1. Sr₂NiI (space group P2₁/m, No. 11): PBEsol density 4.739 g/cm³, mean distance to the nearest neighbour 2.952 Å, lattice constant a 6.545 Å, lattice constant b 4.219 Å, lattice constant c 9.304 Å, β of the conventional cell 100.2 °
2. AlOBr (space group Pmmn): r²SCAN+D3(BJ) density 4.165 g/cm³, mean distance to the nearest neighbour 2.058 Å, lattice constant a 3.273 Å, lattice constant b 3.605 Å, lattice constant c 8.306 Å, mean distance from the Al site to its 4 nearest neighbours 1.934 Å
3. KP₆ (space group Pm3̄m, No. 221): r2SCAN density 1.658 g/cm³, mean distance to the nearest neighbour 2.314 Å, lattice constant a 6.084 Å, mean distance from the P site to its 5 nearest neighbours 2.723 Å
4. Sr₂ZnF₆ (space group I4/mmm, No. 139): HSE06 density 4.661 g/cm³, mean distance to the nearest neighbour 2.198 Å, lattice constant a 4.011 Å, lattice constant c 15.71 Å, mean distance from the Sr site to its 4 nearest neighbours 2.459 Å
5. BaCd₂Pd (space group Cmcm, No. 63): r2SCAN density 7.378 g/cm³, mean distance to the nearest neighbour 2.912 Å, lattice constant a 4.524 Å, lattice constant b 11.29 Å, lattice constant c 8.261 Å, mean distance from the Cd site to its 6 nearest neighbours 3.010 Å
6. Ga₂NP (space group Pmma, No. 51): r²SCAN+D3(BJ) (remark: doubtful: the cells may differ in a second way, such as a distortion that only some of them made, so their differences needn't come from the stated change) density 4.919 g/cm³, lattice constant a 5.462 Å
7. Nb₂N (space group I4₁/amd, No. 141): r2SCAN density 8.308 g/cm³, mean distance to the nearest neighbour 2.157 Å, lattice constant a 4.415 Å, lattice constant c 8.198 Å, mean distance from the Nb site to its 3 nearest neighbours 2.192 Å [experiment: Nb2N (phase not stated): density 8.08 g/cm³]
8. VTaS4 (space group P21212): r2SCAN density 5.461 g/cm³, mean distance to the nearest neighbour 2.310 Å